Calculated properties

AgPPd5 (#123), geometry optimized at the r²SCAN level | DFT (PBEsol) | ρλ along the a axis at constant λ: 11.9 ×10⁻¹⁶ Ω m² | ρ₀λ product along c (constant mean free path approximation): 13.4 ×10⁻¹⁶ Ω m² | ρ0λ from the directionally averaged conductivity in the constant-mean-free-path approximation: 12.4 ×10⁻¹⁶ Ω m²
Bi2Cu2O4Se2Y (#139), geometry optimized at the r²SCAN level | HSE06 hybrid DFT | ρλ along the a axis at constant λ: 32.3 ×10⁻¹⁶ Ω m² | ρ₀λ product along c (constant mean free path approximation): 2120 ×10⁻¹⁶ Ω m² | ρ0λ from the directionally averaged conductivity in the constant-mean-free-path approximation: 48.0 ×10⁻¹⁶ Ω m²
hexagonal barium zirconium selenide, geometry optimized at the r²SCAN level | DFT (PBEsol) (remark: without dispersion, so weakly bound layers or chains may lie too far apart; its Fermi surface is small, so slight doping could change this greatly; it has a gap, or nearly one, in some functional, so may be no metal) | ρλ along the a axis at constant λ: 306 ×10⁻¹⁶ Ω m² | ρ₀λ product along c (constant mean free path approximation): 227 ×10⁻¹⁶ Ω m² | ρ0λ from the directionally averaged conductivity in the constant-mean-free-path approximation: 274 ×10⁻¹⁶ Ω m²
fluorite-type cobalt disilicide (#225) | HSE06 hybrid DFT (remark: not checked against measurements) | ρ₀ × λ, isotropic constant electron mean free path: 9.30 ×10⁻¹⁶ Ω m²
B2Lu3Ni7 (#194), geometry optimized at the r²SCAN level | r2SCAN meta-GGA | ρλ along the a axis at constant λ: 23.8 ×10⁻¹⁶ Ω m² | ρ₀λ product along c (constant mean free path approximation): 12.3 ×10⁻¹⁶ Ω m² | ρ0λ from the directionally averaged conductivity in the constant-mean-free-path approximation: 18.1 ×10⁻¹⁶ Ω m²
Cu2HgSnTe4 (#121), geometry optimized at the r²SCAN level | DFT (PBEsol) (remark: without dispersion, so weakly bound layers or chains may lie too far apart; its Fermi surface is small, so slight doping could change this greatly; it has a gap, or nearly one, in some functional, so may be no metal) | ρλ along the a axis at constant λ: 270 ×10⁻¹⁶ Ω m² | ρ₀λ product along c (constant mean free path approximation): 289 ×10⁻¹⁶ Ω m² | ρ0λ from the directionally averaged conductivity in the constant-mean-free-path approximation: 276 ×10⁻¹⁶ Ω m²
As4Rh6Sr (#187), geometry optimized at the r²SCAN level | HSE06 hybrid DFT | ρλ along the a axis at constant λ: 19.3 ×10⁻¹⁶ Ω m² | ρ₀λ product along c (constant mean free path approximation): 18.3 ×10⁻¹⁶ Ω m² | ρ0λ from the directionally averaged conductivity in the constant-mean-free-path approximation: 19.0 ×10⁻¹⁶ Ω m²
NiCuSb2 (P-3m1) | HSE06 hybrid DFT (remark: not checked against measurements) | ρλ along the a axis at constant λ: 10.4 ×10⁻¹⁶ Ω m² | ρ₀λ product along c (constant mean free path approximation): 16.7 ×10⁻¹⁶ Ω m² | product of bulk resistivity and electron mean free path, averaged over current directions, with constant mean free path: 11.9 ×10⁻¹⁶ Ω m²
PdTa (#129), geometry optimized at the r²SCAN level | r²SCAN+SOC | ρλ along the a axis at constant λ: 9.86 ×10⁻¹⁶ Ω m² | ρ₀λ product along c (constant mean free path approximation): 21.5 ×10⁻¹⁶ Ω m² | ρ0λ from the directionally averaged conductivity in the constant-mean-free-path approximation: 12.0 ×10⁻¹⁶ Ω m²
CaPd5 (#191), geometry optimized at the r²SCAN level | LAK | ρλ along the a axis at constant λ: 12.7 ×10⁻¹⁶ Ω m² | ρ₀λ product along c (constant mean free path approximation): 6.87 ×10⁻¹⁶ Ω m² | ρ0λ from the directionally averaged conductivity in the constant-mean-free-path approximation: 9.90 ×10⁻¹⁶ Ω m²
Ni5Ga3Sn2 (Cmcm), r2SCAN structure, axes a < c < b | HSE06 hybrid DFT | ρλ along the a axis at constant λ: 8.89 ×10⁻¹⁶ Ω m² | ρλ along the b axis at constant λ: 14.5 ×10⁻¹⁶ Ω m² | ρ₀λ product along c (constant mean free path approximation): 17.3 ×10⁻¹⁶ Ω m² | ρ0λ from the directionally averaged conductivity in the constant-mean-free-path approximation: 12.5 ×10⁻¹⁶ Ω m²
D1a Ni4W, geometry optimized at the r²SCAN level | r²SCAN+SOC | ρλ along the a axis at constant λ: 15.9 ×10⁻¹⁶ Ω m² | ρ₀λ product along c (constant mean free path approximation): 8.84 ×10⁻¹⁶ Ω m² | ρ0λ from the directionally averaged conductivity in the constant-mean-free-path approximation: 12.6 ×10⁻¹⁶ Ω m²
Bi4La3Pt3 (#220), geometry optimized at the r²SCAN level | HSE06 hybrid DFT (remark: without dispersion, so weakly bound layers or chains may lie too far apart) | ρ₀ × λ, isotropic constant electron mean free path: 40.1 ×10⁻¹⁶ Ω m²
A15 Mo3Sn | r²SCAN+SOC (remark: not checked against measurements) | ρ₀ × λ, isotropic constant electron mean free path: 10.0 ×10⁻¹⁶ Ω m²
Heusler InMgNi2, geometry optimized at the r²SCAN level | DFT (PBEsol) | ρ₀ × λ, isotropic constant electron mean free path: 7.54 ×10⁻¹⁶ Ω m²
InLuRh (#62), r2SCAN cell and atomic positions, with c > a > b | LAK | ρλ along the a axis at constant λ: 18.6 ×10⁻¹⁶ Ω m² | ρλ along the b axis at constant λ: 11.1 ×10⁻¹⁶ Ω m² | ρ₀λ product along c (constant mean free path approximation): 39.8 ×10⁻¹⁶ Ω m² | ρ0λ from the directionally averaged conductivity in the constant-mean-free-path approximation: 17.8 ×10⁻¹⁶ Ω m²